DFT results

[r²SCAN+rVV10] HfCe2K2S6 (C2/m, #12): electron mass (along b) = 0.96 m_e, electron mass (at 9° from [101]) = 1.2 m_e, electron mass (at 3° from [10−1]) = 2.5 m_e
[r²SCAN] Fr2SnN6H12 (P-3, #147): electron mass (in the ab plane) = 0.34 m_e, electron mass (along c) = 0.37 m_e
[r²SCAN+U] FeYO3 (P63/mmc, #194): electron mass (in the ab plane) = 3.8 m_e
[r²SCAN] Ga4Ba3O9 (P-1, #2): electron mass (at 16° from the normal to the ac plane) = 0.37 m_e, electron mass (at 15° from the normal to the ab plane) = 0.40 m_e, electron mass (at 6° from a) = 0.42 m_e
[r²SCAN+rVV10] Na2InPuBr8 (P2/m): electron mass (along b) = 23 m_e
[r²SCAN+rVV10] Na2AgAsSe4 (I-4): electron mass (in the ab plane) = 1.8 m_e, electron mass (along c) = 1.1 m_e
[r²SCAN] AgKP2O6 (P21/c, #14): electron mass (along b) = 0.54 m_e, electron mass (at 3° from [101]) = 0.56 m_e, electron mass (at 10° from [10−1]) = 0.59 m_e
[r²SCAN] CsSbPoO6 (Imma, #74): electron mass (along a) = 0.32 m_e, electron mass (along c) = 0.33 m_e, electron mass (along b) = 0.33 m_e
[r²SCAN] TlNaS2O7 (P-1, #2): electron mass (at 19° from [1−10]) = 0.70 m_e, electron mass (at 19° from [101]) = 0.82 m_e, electron mass (at 15° from [110]) = 0.99 m_e
[r²SCAN+rVV10] CaKCsCl4 (I4mm, #107): electron mass (in the ab plane) = 0.46 m_e, electron mass (along c) = 0.50 m_e
[r²SCAN+rVV10] CeNBr (P4/nmm, #129): electron mass (in the ab plane) = 17 m_e, electron mass (along c) = 45 m_e
[r²SCAN+U] SnFeAc2O6 (P21/c, #14): electron mass (along b) = 0.36 m_e, electron mass (at 14° from [10−1]) = 0.40 m_e, electron mass (at 20° from [101]) = 0.43 m_e